Simulation summary

At the r2SCAN level, a Zn atom (bonded to 5 O; to 4 O without the defect; 3.61 Å from the defect) at an O vacancy (charge 0; the missing O was bonded to 2 In and 1 Ga; nearest metals Ga at 1.1 Å, In at 2.0 Å, In at 3.0 Å, Zn at 3.2 Å and In at 3.6 Å) in amorphous InGaZnO4 (cooled at 270 K/ps) (remark: such values missed their lab check; a learned potential made the glass; includes a lasting rearrangement of the glass) shows a ⁶⁷Zn quadrupolar coupling constant C_Q of 11.9 MHz and an electric field gradient asymmetry parameter of 0.89.